Computed values

Pd2Ag2Al(110) (I4/mmm, #139), 6.1 Å thick
functional: hybrid DFT (HSE06)
calculated VBM–CBM gap: 0.00 eV

Mn2CoNi (I-4m2, #119)
functional: MEAM (force field)
K_0: 164 GPa

Cs2AgPbBr6 (I4/m, #87)
functional: DFT (r2SCAN)
K_0: 26 GPa

HfV2Ga4 (I4/mmm), (101) surface, 4.0 Å film
functional: DFT (r2SCAN)
density of states within about 0.2 eV of the Fermi energy: 0.947 states/eV per atom

CoVO4(100) (C2/m, #12), 16.6 Å thick
functional: DFT (PBEsol)
calculated minimum direct energy gap: 0.327 eV

ordered PtSe0.25S1.75 (Pm, #6)
functional: rev-vdW-DF2
remark: doubtful
electron effective mass: 0.47 m_0

Mg2Cr3GaS8 (R-3m, #166), neutral Mg-on-Cr antisite defect (MgCr), supercell of 28 atoms
functional: DFT (r2SCAN)
remark: not the ground state
mean outward relaxation of the nearest neighbours around the defect: 0.108 Å
maximum host-atom displacement: 0.120 Å

MoNiB2 (P21/m), neutral Ni vacancy, 32-atom cell
functional: hybrid DFT (HSE06)
density of states within about 0.4 eV of the Fermi energy: 0.216 states/eV per atom